DFT results

| formula | space group | method | result |
|---|---|---|---|
| Ca2GaGe3 | P63/mmc, no. 194 | r2SCAN meta-GGA | share of sunlight that a flat surface absorbs 54 %; plasmonic quality −ε1/ε2 at 300 nm 0.34; reflectance at 300 nm 56 %; transmittance of daylight through a film 10 nm thick 28 %; contrast of the reflectance between polarisations at 300 nm 17 points |
| BaAl2Si2 | I4/mmm | r2SCAN meta-GGA | share of sunlight that a flat surface absorbs 57 %; plasmonic quality −ε1/ε2 at 300 nm 0.50; reflectance at 300 nm 61 %; transmittance of daylight through a film 10 nm thick 25 %; contrast of the reflectance between polarisations at 300 nm 25 points |
| ZrPdGa | P-62m, no. 189 | r2SCAN meta-GGA | share of sunlight that a flat surface absorbs 45 %; plasmonic quality −ε1/ε2 at 633 nm 0.00; reflectance at 633 nm 57 %; transmittance of daylight through a film 10 nm thick 16 %; contrast of the reflectance between polarisations at 633 nm 7 points; mean ε2 of the transitions between bands from 800 to 2500 nm 27.0 |
| BiO | R-3m, no. 166 | r2SCAN+rVV10 | share of sunlight that a flat surface absorbs 51 %; plasmonic quality −ε1/ε2 at 633 nm 0.00; reflectance at 633 nm 35 % |
| Sc3AuHg2N2 | P-3m1, no. 164 | r2SCAN+rVV10 | share of sunlight that a flat surface absorbs 44 %; plasmonic quality −ε1/ε2 at 633 nm 0.00; reflectance at 633 nm 54 %; contrast of the reflectance between polarisations at 633 nm 5 points |
| MgCuGa2 | Cmcm | r2SCAN meta-GGA | share of sunlight that a flat surface absorbs 31 %; plasmonic quality −ε1/ε2 at 300 nm 1.40; reflectance at 300 nm 72 %; transmittance of daylight through a film 10 nm thick 11 %; contrast of the reflectance between polarisations at 300 nm 6 points; ratio of the second-greatest to the greatest of the three principal plasma energies 0.85 |
| MgBi | P4/nmm, no. 129 | r2SCAN meta-GGA | share of sunlight that a flat surface absorbs 33 %; plasmonic quality −ε1/ε2 at 250 nm 1.50; reflectance at 250 nm 71 %; transmittance of daylight through a film 10 nm thick 22 %; contrast of the reflectance between polarisations at 250 nm 4 points; ratio of the second-greatest to the greatest of the three principal plasma energies 1 |
| Ba4PtHg3 | Im-3m, no. 229 | r2SCAN+rVV10 | share of sunlight that a flat surface absorbs 39 %; plasmonic quality −ε1/ε2 at 800 nm 0.96 |
| LiMg2Ga | P63/mmc | r2SCAN meta-GGA | share of sunlight that a flat surface absorbs 40 %; plasmonic quality −ε1/ε2 at 250 nm 2.53; reflectance at 250 nm 78 %; transmittance of daylight through a film 10 nm thick 12 % |
| In4TaMoS4 | P-6m2, no. 187 | r2SCAN meta-GGA | share of sunlight that a flat surface absorbs 34 %; plasmonic quality −ε1/ε2 at 633 nm 0.77; reflectance at 633 nm 64 %; transmittance of daylight through a film 10 nm thick 45 % |
| CaTl2Pb | P3121, no. 152 | r2SCAN meta-GGA | share of sunlight that a flat surface absorbs 17 %; plasmonic quality −ε1/ε2 at 532 nm 1.87; reflectance at 532 nm 80 %; transmittance of daylight through a film 10 nm thick 29 %; contrast of the reflectance between polarisations at 532 nm 1 points; ratio of the second-greatest to the greatest of the three principal plasma energies 0.90 |
| CaMgPd | Pnma, no. 62 | r2SCAN meta-GGA | share of sunlight that a flat surface absorbs 30 %; plasmonic quality −ε1/ε2 at 350 nm 0.63; reflectance at 350 nm 49 %; transmittance of daylight through a film 10 nm thick 40 %; contrast of the reflectance between polarisations at 350 nm 2 points |
| SrIn | Pm-3m, no. 221 | r2SCAN meta-GGA | share of sunlight that a flat surface absorbs 34 %; plasmonic quality −ε1/ε2 at 555 nm 0.30; reflectance at 555 nm 51 %; transmittance of daylight through a film 10 nm thick 38 %; contrast of the reflectance between polarisations at 555 nm 0 points; ratio of the second-greatest to the greatest of the three principal plasma energies 1 |
| ZrPt2Zn | Fm-3m, no. 225 | r2SCAN meta-GGA | share of sunlight that a flat surface absorbs 35 %; plasmonic quality −ε1/ε2 at 633 nm 0.76; reflectance at 633 nm 55 %; transmittance of daylight through a film 10 nm thick 53 %; contrast of the reflectance between polarisations at 633 nm 0 points; ratio of the second-greatest to the greatest of the three principal plasma energies 1 |
| LiOsB | P4/nmm, no. 129 | r2SCAN+rVV10 | share of sunlight that a flat surface absorbs 61 %; plasmonic quality −ε1/ε2 at 633 nm 0.00; reflectance at 633 nm 22 %; transmittance of daylight through a film 10 nm thick 53 %; contrast of the reflectance between polarisations at 633 nm 12 points; ratio of the second-greatest to the greatest of the three principal plasma energies 1 |
| SrCaPt2P2 | P-3m1, no. 164 | r2SCAN+rVV10 | share of sunlight that a flat surface absorbs 45 %; plasmonic quality −ε1/ε2 at 633 nm 1.23; reflectance at 633 nm 62 % |
| KCu2Se2 | I4/mmm, no. 139 | r2SCAN+rVV10 | share of sunlight that a flat surface absorbs 67 %; plasmonic quality −ε1/ε2 at 633 nm 0.00; reflectance at 633 nm 12 % |
| Th5SbTe4 | I4/m, no. 87 | r2SCAN meta-GGA | share of sunlight that a flat surface absorbs 42 %; plasmonic quality −ε1/ε2 at 800 nm 1.61; reflectance at 800 nm 75 %; transmittance of daylight through a film 10 nm thick 60 %; contrast of the reflectance between polarisations at 800 nm 0 points; ratio of the second-greatest to the greatest of the three principal plasma energies 0.97 |
| ThSbTe | P4/nmm, no. 129 | r2SCAN+rVV10 | share of sunlight that a flat surface absorbs 55 %; plasmonic quality −ε1/ε2 at 532 nm 0.00; reflectance at 532 nm 36 %; transmittance of daylight through a film 10 nm thick 43 % |
| Y3SnC | Pm-3m, no. 221 | r2SCAN meta-GGA | share of sunlight that a flat surface absorbs 56 %; plasmonic quality −ε1/ε2 at 633 nm 0.00; reflectance at 633 nm 45 %; contrast of the reflectance between polarisations at 633 nm 0 points; ratio of the second-greatest to the greatest of the three principal plasma energies 1 |
| 1T-RhTe2 | - | r2SCAN meta-GGA | share of sunlight that a flat surface absorbs 43 %; plasmonic quality −ε1/ε2 at 633 nm 0.00; reflectance at 633 nm 49 %; share of daylight that a film 10 nm thick passes 24 % |
| CaNbPt | F-43m, no. 216 | r2SCAN meta-GGA | share of sunlight that a flat surface absorbs 45 %; plasmonic quality −ε1/ε2 at 633 nm 0.27; reflectance at 633 nm 55 %; transmittance of daylight through a film 10 nm thick 34 % |
| HfNiP | Pnma, no. 62 | r2SCAN meta-GGA | share of sunlight that a flat surface absorbs 50 %; plasmonic quality −ε1/ε2 at 633 nm 0.00; reflectance at 633 nm 52 %; transmittance of daylight through a film 10 nm thick 24 %; contrast of the reflectance between polarisations at 633 nm 6 points |
| pyrite-type PdSb2 | - | r2SCAN meta-GGA | share of sunlight that a flat surface absorbs 38 %; plasmonic quality −ε1/ε2 at 633 nm 0.00; reflectance at 633 nm 64 %; transmittance of daylight through a film 10 nm thick 13 %; contrast of the reflectance between polarisations at 633 nm 0 points; mean ε2 of the transitions between bands from 800 to 2500 nm 39.1 |
| Ca3GaN | Pm-3m | r2SCAN meta-GGA | share of sunlight that a flat surface absorbs 61 %; plasmonic quality −ε1/ε2 at 633 nm 0.00; reflectance at 633 nm 26 %; transmittance of daylight through a film 10 nm thick 64 %; contrast of the reflectance between polarisations at 633 nm 0 points; ratio of the second-greatest to the greatest of the three principal plasma energies 1 |
| ZrHg3SiTe | P4/nmm, no. 129 | r2SCAN meta-GGA | share of sunlight that a flat surface absorbs 51 %; plasmonic quality −ε1/ε2 at 633 nm 0.00; reflectance at 633 nm 46 %; transmittance of daylight through a film 10 nm thick 20 %; contrast of the reflectance between polarisations at 633 nm 1 points |
| BaZn2Ge2 | I4/mmm, no. 139 | r2SCAN meta-GGA | share of sunlight that a flat surface absorbs 47 %; plasmonic quality −ε1/ε2 at 555 nm 0.00; reflectance at 555 nm 51 %; transmittance of daylight through a film 10 nm thick 20 %; contrast of the reflectance between polarisations at 555 nm 8 points; ratio of the second-greatest to the greatest of the three principal plasma energies 1 |
| ZrNi2Si2 | I4/mmm, no. 139 | r2SCAN meta-GGA | share of sunlight that a flat surface absorbs 46 %; plasmonic quality −ε1/ε2 at 633 nm 0.00; reflectance at 633 nm 45 %; contrast of the reflectance between polarisations at 633 nm 5 points; ratio of the second-greatest to the greatest of the three principal plasma energies 0.72 |
| Na7Pd3As2 | P-3m1, no. 164 | r2SCAN meta-GGA | share of sunlight that a flat surface absorbs 49 %; plasmonic quality −ε1/ε2 at 633 nm 0.46; reflectance at 633 nm 51 %; transmittance of daylight through a film 10 nm thick 52 %; contrast of the reflectance between polarisations at 633 nm 20 points; ratio of the second-greatest to the greatest of the three principal plasma energies 1 |
| Pt4In4Al | R-3m, no. 166 | r2SCAN meta-GGA | share of sunlight that a flat surface absorbs 31 %; plasmonic quality −ε1/ε2 at 633 nm 0.62; reflectance at 633 nm 63 %; transmittance of daylight through a film 10 nm thick 34 % |
| TlGa2S2 | P-6m2 | r2SCAN+rVV10 | share of sunlight that a flat surface absorbs 60 %; plasmonic quality −ε1/ε2 at 633 nm 0.00; reflectance at 633 nm 21 %; transmittance of daylight through a film 10 nm thick 74 %; contrast of the reflectance between polarisations at 633 nm 14 points |
| PdPtZn6 | P4/mmm, no. 123 | r2SCAN meta-GGA | share of sunlight that a flat surface absorbs 34 %; plasmonic quality −ε1/ε2 at 633 nm 0.23; reflectance at 633 nm 61 %; transmittance of daylight through a film 10 nm thick 23 % |